{"compound": "BuNH2 adsorbed on hydroxylated α-Al2O3(0001), with 15.3 bridging OH per nm²", "system": "0.73 intact molecules per nm²", "method": "ωB97M-V//r2SCAN+rVV10", "remark": "not checked against measurements", "E_ads (negative for stable adsorption) [eV]": -0.80}
{"compound": "non-crystalline Ta2O5", "system": "one He atom, one amorphous cell, at its Ta5O5 ring bottleneck, nearest atom 1.88 Å from the center in the gas-free matrix, minimum penetrant–matrix distance He–O 2.15 Å", "method": "r2SCAN+rVV10", "remark": "not checked against measurements; a learned potential made the glass", "overall permeation barrier along the optimal minimum-energy path (MEP) through the glass, referenced to the isolated gas species [eV]": 0.74, "diffusion barrier (highest point on the lowest-barrier path through the glass, relative to the lowest-energy site) [eV]": 0.74, "change in the permeation barrier due to zero-point motion [eV]": 0.06}